formula & space group & system & theory & remark & surface energy per unit area [J m⁻²] \\
\hline
LaTaO4 & P2/c & (010) surface, 5.7 Å film & r2SCAN meta-GGA & - & 0.7 \\
SnTiSr2O6(100) slab & I4/m & 11.2 Å thick film & GGA-PBEsol & - & 1.1 \\
Mg2Pb & Fm-3m & (110) surface, 14.7 Å film & SevenNet-0 (machine-learned potential) & - & 0.5 \\
Ag3PS4 & Pmn21 & (100) surface, 15.1 Å film & GGA-PBE & doubtful: it includes the strain energy of another functional's geometry & 0.2 \\